| Crystal | Space group | Method | Largest Te–ligand distance in the first coordination shell [Å] |
|---|---|---|---|
| BiSb₃S₃Te₃ | Imm2 | r²SCAN | 3.585 |